Task: estimate the PBEsol result for orthorhombic FeTeS (space group Pmn2$_1$, #31) (remark: doubtful).
Answer: average distance between Te and its 4 nearest neighbours 2.508 Å